Simulation summary

Formula; Space group; Theory; Result
orthorhombic HfPd₄Zn₃; Pmma; r²SCAN; "mean Bader charge (Hf) 1.76 e; mean Bader charge (Pd) -0.71 e; mean Bader charge (Zn) 0.36 e"
tetragonal InNScTi₂; P4/mmm; r²SCAN; bulk modulus 136 GPa
tetragonal InNd₂Rh₂; P4/mbm; r²SCAN; states at the Fermi level 0.61 per eV per atom
monoclinic O₁₂P₂SZr₂; Cc; r²SCAN shifted to the HSE06 gap; "refractive index at 589 nm (at 53° from a) 1.65; refractive index at 589 nm (along b) 1.66; refractive index at 589 nm (at 19° from c) 1.66"